Computed values

compound, case, functional, remark, result
SiF₂I* → SiF₂* + I* on the Si-terminated C54-TiSi₂(111) surface, -, r²SCAN+rVV10//rev-vdW-DF2, not checked against measurements, reaction energy with each species adsorbed separately -0.09 eV
clean (010) facet of β-Ga₂O₃, "ligand transfer O* + SF4 → O-SF3* + F*, which hands F to a top Ga atom (originally bonded to 3 O), 1.37 nm² cell", HSE06-D3(BJ)//r²SCAN+rVV10, "not checked against measurements; the surface is metastable, as it has a lower form", E(product) − E(separated reactants) -2.18 eV
reaction AlCpCl2* → AlCl2* + (Cp)* on Al-terminated Al3Ti(110), -, rev-vdW-DF2, this method puts whole depositions too far uphill, reaction energy with each species adsorbed separately 0.27 eV
"OH-terminated α-cristobalite SiO₂(101), 4.9 single SiOH/nm²", "reaction Al-O-H* + Hf(NMe2)4 → Al-O-Hf(NMe2)3* + HNMe2 (next cycle's ligand exchange; following O-H* + AlMe3 → O-AlMe2* + CH4 and then O-AlMe2* + H2O → O-AlMe(OH)* + CH4 and then O-AlMe(OH)* + H2O → O-Al(OH)2* + CH4; the grafted Al is bonded to one O and one OH of the surface), 1.63 nm² cell", RPBE//r²SCAN+rVV10, not checked against measurements; other bonds change too, "ΔE_rxn from the separated reactants to the separated products -0.19 eV; reaction energy from separated reactants to adsorbed products, before desorption -0.66 eV; desorption energy of the volatile product 0.47 eV"
clean (110) surface of molybdenum, "reaction MoO2Cl2 → MoO2Cl* + Cl* at a full inhibitor layer of butylamine (bound by BuNH2 → C4H10N* + ½ H2; 5.9 per nm²), less one molecule per cell,, 1.54 nm² cell", rev-vdW-DF2//r²SCAN+rVV10, "not checked against measurements; the inhibitors move aside, over an unknown barrier", ΔE_rxn (separated reactants → adsorbed products) -3.49 eV
"stepped silicon (001)-(2×1) surface, nonrebonded SB edge structure, all other surface sites capped by H", "reaction Si2H5* + H* → SiH2* + SiH4(g) (elimination from an adsorbed fragment; the group's SiH3 leaves with the other site's H) at two neighbouring atoms of a step's edge (Si-Si2H5 and Si-H), 4.73 nm² cell", HSE06-D3(BJ)//r²SCAN+rVV10, not checked against measurements, "energy of reaction to the separated products 1.28 eV; reaction energy, final state = products on the surface before desorption 2.43 eV"
dissociation of adsorbed SiHCH₃ to adsorbed CH₃ and SiH on Si-terminated TiSi(210) (lattice constants b < c < a), -, r²SCAN+rVV10//rev-vdW-DF2, not checked against measurements, reaction energy with each species adsorbed separately 0.82 eV
surface reaction NH₂(ads) + O(ads) → NH(ads) + OH(ads) on Rh(211), -, optB88-vdW//rev-vdW-DF2, not checked against measurements, reaction energy with each species adsorbed separately 0.11 eV
reaction MeCpH* → (MeCp)* + H* on Al/Sc-terminated Al3Sc(111), MeCpH: 1-methylcyclopentadiene, r²SCAN+rVV10//rev-vdW-DF2, not checked against measurements, reaction energy with each species adsorbed separately -0.78 eV
bare TiN(100), "reaction [C5H7O2]* + Mo(PhEt)2 → [C5H7O2]Mo(PhEt)* + PhEt (Mo(PhEt)2 = bis(ethylbenzene)molybdenum) at a full inhibitor layer of acetylacetone (enol) (bound by Hacac → C5H7O2* + ½ H2; 3.4 per nm²), 1.78 nm² cell", optB88-vdW//r²SCAN+rVV10, not checked against measurements; the separated products may be too high, ΔE_rxn (separated reactants → separated products) 1.38 eV
"hydroxylated monoclinic ZrO2(-111), with 4.5 bridging OH per nm²", "reaction [C4H9S]* + Ru(EtCp)2 → EtCp* + [C4H9S]Ru(EtCp) (Ru(EtCp)2 = bis(ethylcyclopentadienyl)ruthenium) at a full inhibitor layer of butanethiol (bound by BuSH + OH* → C4H9S* + H2O; 3.0 per nm²), 1.33 nm² cell", optB88-vdW//r²SCAN+rVV10, not checked against measurements, ΔE_rxn (separated reactants → separated products) 2.99 eV
"Cu₂O(100) surface bearing 5.6 bridging OH groups per nm², representing the native oxide of copper", "reaction Ti(NMe2)4 → Ti(NMe2)3* + NMe2* (with further changes of bonds; Ti(NMe2)4 = tetrakis(dimethylamido)titanium), 1.43 nm² cell", optB88-vdW//r²SCAN+rVV10, not checked against measurements; other bonds change too, ΔE_rxn (separated reactants → adsorbed products) -2.05 eV